First-principles data

Crystal; Symmetry; Case; Method; Remark; Formation enthalpy [eV/atom]; measured
Ni8IrCoNb2; Pmn21; 2/2 SL; r²SCAN; -; -0.2; -
RuCoFe4Cr2; P-4m2; 1/1 SL; vdW-DF2; doubtful: it includes the strain energy of another functional's geometry; 0.2; -
cubic perovskite yttrium monoaluminate; -; -; rSCAN; -; -3.6; YAlO3 (perovskite, Pnma): formation enthalpy -1813.4 kJ/mol, or -3.7589 eV/atom (298 K)
HfTiIr2; Pmmm; 3 + 3 superlattice; r²SCAN; -; -1.0; -